Computed values

V2KCsCl6 [#187] by r2SCAN+rVV10 → enthalpy of formation -2.04 eV per atom
P4Se3S [#36] by r2SCAN+D4 → enthalpy of formation -0.04 eV per atom
Ag4SiO4 [#137], without spin polarization by DFT (r2SCAN) → enthalpy of formation -1.02 eV per atom
InAuIrGd3 [#156] by DFT (r2SCAN) → enthalpy of formation -0.70 eV per atom
CuHf2Mg2P4 [#187] by DFT (r2SCAN) → enthalpy of formation -0.93 eV per atom
Be3TiN3 [P63/mmc] by r2SCAN+rVV10 → enthalpy of formation -1.39 eV per atom
NbSbO4 [Pnc2] by r2SCAN+U → enthalpy of formation -2.31 eV per atom
RhCoLi2S4 [#15] by DFT (r2SCAN) → enthalpy of formation -0.93 eV per atom